Calculated properties

CaPd₃Au₂ [P6/mmm] was studied in DFT-r2SCAN, where its enthalpy of formation equals -0.48 eV atom⁻¹.
Ti4In2CN [P-3m1] was studied in DFT-r2SCAN, where its enthalpy of formation equals -1.01 eV atom⁻¹.